Compound	Symmetry	Case	Theory	Remark	net spin moment [Bohr magnetons per atom]
FePd2Cu	I4/mmm	spins up-up-down-down	rMGGAC	-	0.00
NbMnRuGa	F-43m	-3% biaxial strain in the (001) plane	LDA	-	0.16
Sb₂CrO₂S₃	#139	FM	HISS	-	0.27
Ni2CoCuIn2	P3m1	-3% biaxial strain in the (0001) plane	PBEsol	-	0.11
Co₂IrNi₃Ga₂	#115	biaxially strained by -0.75% in the (001) plane	r2SCAN	-	0.57
TaCo	P4/nmm	on the lattice of TaRh	SCAN+rVV10	-	0.70
Ca2Co2O5	P4/mmm	-	PBEsol	not the ground state; doubtful	0.33
NiTa₂Cl₁₂	#2	-	TASK	-	0.13
Y₂NiO₄	#139	-	r2SCAN	-	0.00
TiCo₄Al₃	#139	-	PBEsol	-	0.12
Ni5Ag3	Pmm2	-	PBEsol	-	0.28
Fe5Si	P4/mmm	-	HSE06	-	2.29
Co4PtNiAl2	Cmmm	-	LDA	-	0.64
MnZn₂InN	#123	-	HSE06	-	0.74
PbCu₃O₄	#7	-	r2SCAN	-	0.21
Zn₂CrS₄	#42	-	LDA	-	0.29
PbMn2Cl6	P-31m	-	r²SCAN+SOC	-	1.11
Mo₃Co₃Pt₂	#25	-	r2SCAN	-	0.69
Ti₃VS₃Se₅	#156	-	LDA	-	0.05
NbRuO₄	#65	cell parameters taken from NbGeO₄	PBEsol	-	0.14
BeMn₃Te₄	#115	+2.25% axial strain in the [110] direction	PBEsol	-	0.00
MoIr2Co	Ama2	+3% uniaxial strain along [100]	TM	-	0.26
HgReF₆	#148	-	r2SCAN	-	0.12
CoNi₂Ge	#123	-	WC	-	0.25